DFT results

[PET-OMat-S (machine-learned potential)] Zn3SeTe2 [P6_3mc, No. 186]: lowest Γ-point phonon frequency excluding acoustic modes (imaginary reported as negative) = 24.84 1/cm
[DFT-PBEsol] Mo4Nb [I4/m, No. 87], (110) surface, slab thickness = 15.0 Å: γ_surf = 3.42 J/m^2
[DFT-PBEsol] ReZnF6 [R-3, No. 148], (11-20) surface, slab thickness = 10.3 Å: largest local magnetic moment (spin contribution) = 1.668 Bohr magnetons
[DFT (r2SCAN)] Zr2CoAl8 [P4/mmm], neutral Al vacancy (site 3 of 3), 33-atom cell: D(E) averaged from about 0.4 eV below to about 0.4 eV above E_F = 0.339 states/eV per atom
[hybrid DFT (HSE06)] NbO-type molybdenum mononitride: calculated band-gap energy = 0.00 eV; vs experimental value: MoN (phase not stated): band gap 0 eV (a metal, no gap)
[r2SCAN+D3(BJ)] TiZrMg2 [P4mm, No. 99], (110) surface, slab thickness = 6.3 Å: γ_surf = 1.60 J/m^2
[DFT-PBEsol] Pt3Ba2, film with its surfaces parallel to the (110) planes, ca. 7 Å thick, outermost platinum exchanged for nickel: E_vac − E_F = 2.84 eV
[MS0] Hf3Se2 [I4/mmm], sheet, 2 layers (remark: doubtful): E_vac − E_F = 3.89 eV
[SCAN+rVV10] rock-salt cerium monoxide: formation energy from the elements = -3.17 eV per atom
[mBJ] GeCu2O4 [Fddd, No. 70], W_Ge center, 1 of 4 replaced: total magnetic moment per cell = 0.059 Bohr magnetons, largest local magnetic moment (spin contribution) = 0.680 Bohr magnetons
[DFT (r2SCAN)] ZrTi3Ge3Si5 [P2], Al substituting for Ge (next to 2 Ge, 7 Si, 3 Ti and 2 Zr), 1 in 9: D(E) averaged from about 0.4 eV below to about 0.4 eV above E_F = 0.373 states/eV per atom
[r2SCAN+rVV10] InScN2 [Pmmm, No. 47]: calculated largest E_g near the Fermi energy = 1.596 eV, calculated energy separation between the highest filled and lowest empty states = 1.596 eV
[DFT-PBEsol] CoRuTaMg [F-43m, No. 216], Rh_Co center, 1 of 8 replaced: D(E) averaged from about 0.4 eV below to about 0.4 eV above E_F = 0.304 states/eV per atom
[rev-vdW-DF2] Lu2CCl2 [R-3m]: conduction-band effective mass = 0.45 m₀
[DFT (r2SCAN)] HfZrNb2N4 [P-6m2]: D(E) averaged from about 0.4 eV below to about 0.4 eV above E_F = 0.363 states/eV per atom
[DFT-PBEsol] InMg2PN4 [Pmn2_1, No. 31]: conduction-band effective mass = 0.28 m₀
[MACE-MPA-0 (machine-learned potential)] MgSr3Ba4Si4 [Pm, No. 6]: G_Hill = 16.05 GPa, isotropic Young's modulus in the Voigt–Reuss–Hill (VRH) scheme = 41.45 GPa, highest zone-center phonon frequency of the computed cell = 243.0 1/cm, energy of mixing ΔE_mix (reference states: BaSrSi and BaMgSi, both in space group Pnma) = 11.68 meV/atom, VRH Poisson's ratio = 0.291, polycrystalline longitudinal sound velocity = 3.733 km s⁻¹
[r2SCAN+rVV10] germanium monosulfide [P2_1/m, No. 11], Pb_Ge center, 6.25% Pb substitution: lattice parameter a = 4.342 Å, lattice parameter b = 3.669 Å, c lattice constant = 5.670 Å, ΔV/V (per-atom volumes) = 2.378 %
[DFT (r2SCAN)] GeSi11C2 [Cm, No. 8], B_C center (site 1 of 2), 1 of 6 replaced: D(E) averaged from about 0.4 eV below to about 0.4 eV above E_F = 0.090 states/eV per atom
[MVS] Cs5CuSb2 [R-3m], (11-20) surface, 9.5 Å film: calculated direct gap E_g,dir = 0.827 eV
[DFT (r2SCAN)] PdNiSi [P-62m, No. 189]: D(E) averaged from about 0.4 eV below to about 0.4 eV above E_F = 0.305 states/eV per atom, G_Hill = 43.99 GPa, second-order elastic constant C11 = 265.1 GPa, second-order elastic constant C12 = 214.8 GPa, second-order elastic constant C13 = 173.7 GPa, second-order elastic constant C33 = 177.7 GPa
[DFT (r2SCAN)] In2TaTi [P4/mmm, No. 123], (110) surface, slab thickness = 6.2 Å: average nearest-neighbor distance = 2.923 Å, distance between the top and bottom atomic planes of the slab = 4.551 Å, shortest interatomic contact = 2.773 Å
[DFT-PBEsol] silver thioarsenate [I-42m, No. 121], (100) surface, slab thickness = 8.4 Å: γ_surf = 0.37 J/m^2
[DFT-PBEsol] GaAl2PSb2 [Imm2]: calculated band-gap energy = 0.41 eV
[hybrid DFT (HSE06)] famatinite-type Cu3AsSe4, Cd_Cu center (site 1 of 2), 16.7% Cd substitution (remark: doubtful: the average over energy may be far from the value at the Fermi level itself, and can even change the other way): D(E) averaged from about 0.4 eV below to about 0.4 eV above E_F = 0.205 states/eV per atom
[hybrid DFT (HSE06)] SrGaTaO5 [C2/c], (010) surface, 9.2 Å film: calculated direct gap E_g,dir = 3.090 eV
[hybrid DFT (HSE06)] CdRbKSiS4 [I222, No. 23]: conduction-band effective mass = 0.35 m₀
[rVV10] 1T-vanadium disulfide, Sn_V center, 1 of 9 replaced: D(E) averaged from about 0.4 eV below to about 0.4 eV above E_F = 0.643 states/eV per atom, largest local magnetic moment (spin contribution) = 0.001 Bohr magnetons, DOS spin polarization near E_F = 4.22 %
[DFT-PBEsol] Zr5Se8 [R-3m]: formation energy from the elements = -1.42 eV per atom
[HISS] Co5InAl4 [P4/mmm], (101) surface, 11.1 Å film: magnetic moment per atom = 0.66 μ_B/atom
[hybrid DFT (HSE06)] Bi3Sc5S [P6_3/mcm, No. 193], W_Bi center, 16.7% W substitution: D(E) averaged from about 0.4 eV below to about 0.4 eV above E_F = 0.417 states/eV per atom
[hybrid DFT (HSE06)] CuCaSi2 [Cmcm, No. 63]: D(E) averaged from about 0.4 eV below to about 0.4 eV above E_F = 0.230 states/eV per atom